Simulation summary

HSE06+D3(BJ) gives CuGaSeTe in R3m, #160 an average DOS within approximately ±0.2 eV of the Fermi level of 0.397 states/eV per atom.
DFT-HSE06 predicts that Nb₂As₂P in Cm, #8 (constrained to the Mo₂As₂P lattice) has an average DOS within approximately ±0.2 eV of the Fermi level of 0.416 states/eV per atom.
DFT-PBEsol gives Na₆CdSn₂ in C2/m, #12 (-1% biaxial strain parallel to (100)) an average DOS within approximately ±0.2 eV of the Fermi level of 0.157 states/eV per atom, an E_strained − E_unstrained of 0.971 meV per atom and a mean in-plane stress σ∥ (positive = tensile) of -0.387 GPa.
PBEsol+SOC predicts that MnRuFeAl in F-43m (remark: not the ground state) has an average DOS within approximately ±0.2 eV of the Fermi level of 0.326 states/eV per atom, a maximum local spin moment of 2.370 Bohr magnetons and a largest absolute orbital contribution to an atom's magnetic moment of 0.015 Bohr magnetons.